DFT results

| Formula | Symmetry | Method | Electron effective mass m* [m₀] |
|---|---|---|---|
| ZrBi2Ag2O4Se2 | I4/mmm, no. 139 | BEEF-vdW | 0.24 |